{"compound": "MgCo2Cl6", "space_group": "C2/m", "method": "r2SCAN+U+rVV10", "main component V_zz of the EFG tensor at Mg [×10²¹ V/m²]": -1.29, "asymmetry parameter of the electric field gradient at Mg": 0.13, "magnitude of e²qQ/h at the Mg site [MHz]": 6.18, "highest-frequency Mg NQR line [MHz]": 1.85, "main component V_zz of the EFG tensor at Co [×10²¹ V/m²]": 0.68, "asymmetry parameter of the electric field gradient at Co": 0.17}